Computed values

Crystal, Case, Theory, Pd–N(amine) bond length [Å], Pd–OH distance [Å], Length of the shortest Pd–OH₂ bond [Å], Longest Pd–O(aqua) distance [Å]
aqueous [Pd(NH2OH)(OH)(H2O)2]⁺ ion, "square planar, singlet, ligand bound by 1 amine N, protonated at O on N; ligand, in any protonation state: hydroxylamine", B3LYP-D4/C-PCM with no outer waters, 2.031, 1.978, 2.092, 2.104